DFT results

## GaPdZr in #187
r2SCAN meta-GGA results
spectral reflectance R(λ) at 450 nm: 48 %
spectral reflectance R(λ) at 550 nm: 50 %
spectral reflectance R(λ) at 633 nm: 51 %
spectral reflectance R(λ) at 650 nm: 52 %

## GaRu5Mo2B2 in #127
r2SCAN meta-GGA results
spectral reflectance R(λ) at 450 nm: 56 %
spectral reflectance R(λ) at 550 nm: 55 %
spectral reflectance R(λ) at 633 nm: 59 %
spectral reflectance R(λ) at 650 nm: 59 %

## MoVTi2 in #225
r2SCAN meta-GGA results
spectral reflectance R(λ) at 450 nm: 52 %
spectral reflectance R(λ) at 550 nm: 52 %
spectral reflectance R(λ) at 633 nm: 53 %
spectral reflectance R(λ) at 650 nm: 53 %

## CuMnHf4 in #123
r2SCAN meta-GGA results
spectral reflectance R(λ) at 450 nm: 50 %
spectral reflectance R(λ) at 550 nm: 51 %
spectral reflectance R(λ) at 633 nm: 55 %
spectral reflectance R(λ) at 650 nm: 55 %